formula & symmetry & system & functional & surface energy per unit area [J/m^2] \\
\hline
SrMg9Al2 & I41/amd & (110) surface, ending in half a plane of SrMg over 2 Mg & r2SCAN & 0.75 \\
AlF3 & P4/mbm & (310) surface, ending in AlF3 over 2 F & r2SCAN & 1.39 \\